compound & symmetry & system & method & remark & surface energy per unit area [J/m^2] \\
\hline
GaAl2P2Sb & I-4m2 & (100) surface, 10.0 Å film & HSE06 & doubtful: it includes the strain energy of another functional's geometry & 0.72 \\
Ti2VSi3 & Amm2 & (010) facet, 5.6 Å film & HISS & doubtful: it includes the strain energy of another functional's geometry & 2.37 \\
Mn2FeCo & I-4m2 & (100) facet, 3.5 Å film & HSE06 & doubtful: it includes the strain energy of another functional's geometry & 0.00 \\
Ti5Ru3 & P4/mmm & (110) facet, 10.8 Å film & SOGGA & doubtful: it includes the strain energy of another functional's geometry & 2.58 \\
HfTa4Nb5 & P4/mmm & (101) facet, 6.4 Å film & r²SCAN+D3(BJ)-ATM+SOC & doubtful: it includes the strain energy of another functional's geometry & 2.77 \\
Ti3AuAl2 & P4/mmm & (110) facet, 4.0 Å film & vdW-DF3-opt1 & doubtful: it includes the strain energy of another functional's geometry & 1.89 \\
CaCuBi & P-62m & (10-10) facet, 12.4 Å film & r²SCAN & - & 0.70 \\
Mg4YPt5 & P4/mmm & (101) facet, 9.8 Å film & HSE06 & doubtful: it includes the strain energy of another functional's geometry & 1.57 \\
AgMnO2 & C2/m & (100) facet, 10.7 Å film & TM & not the ground state; doubtful: it includes the strain energy of another functional's geometry & 0.55 \\
CaIn2Bi2 & P63/mmc & (0001) facet, 9.2 Å film & PBEsol & - & 0.56 \\
BaSrPdAl & R3m & (11-20) facet, 8.8 Å film & HSE06 & doubtful: it includes the strain energy of another functional's geometry & 0.53 \\
Ca3PtAl3Sn2 & P-62m & (10-10) facet, 6.3 Å film & LDA & doubtful: it includes the strain energy of another functional's geometry & 1.09 \\
Sc2AlSi2 & P4/mbm & (100) surface, 9.8 Å film & HSE06 & doubtful: it includes the strain energy of another functional's geometry & 1.56 \\
MgCd2S3 & Immm & (010) surface, 10.7 Å film & MACE-MPA-0 (machine-learned potential) & - & 0.29 \\
MgSn2Sb2 & Cmc21 & (100) surface, 9.5 Å film & LDA & doubtful: it includes the strain energy of another functional's geometry & 0.51 \\
Sc3SbSe2 & C2/c & (010) surface, 11.7 Å film & MACE-MPA-0 (machine-learned potential) & - & 0.74 \\
YbAl2Si2 & P-3m1 & (11-20) facet, 16.5 Å film & PET-OMat-S (machine-learned potential) & - & 0.99 \\
SrNiF4 & Cmc21 & (010) facet, 21.5 Å film & r²SCAN+rVV10 & not the ground state; doubtful: it includes the strain energy of another functional's geometry & 0.55 \\
MgCd2Zn3S6 & P31m & (10-10) facet, 17.6 Å film & r²SCAN & - & 0.41 \\
Ca2CdAsBi & Cmc21 & (010) surface, 8.1 Å film & HSE06 & - & 0.70 \\
Ir2AuSi2 & I4/mmm & (101) facet, 3.5 Å film & r²SCAN+SOC & doubtful: it includes the strain energy of another functional's geometry & 1.81 \\
HfCuGe2 & P4/nmm & (100) surface, 3.8 Å film & HISS+SOC & doubtful: it includes the strain energy of another functional's geometry & 1.50 \\
Ti5MoCu2 & I4/mmm & (100) facet, 4.4 Å film & EAM (force field) & - & 1.57 \\
BeHgS2 & R3m & (11-20) facet, 7.5 Å film & LDA & doubtful: it includes the strain energy of another functional's geometry & 0.42 \\